* HgZn2SeTe2 [Imm2], -0.5% uniaxial strain along [010]: PBEsol calculated band gap 0.22 eV
* In2TaTi3 [P4/mmm, No. 123], external pressure of 7.5 GPa: HSE06 calculated band gap 0.00 eV
* MAX-phase CGaV2: r2SCAN calculated band gap 0.00 eV
* Lu2HfN3 [P-3m1]: HSE06 calculated band gap 0.00 eV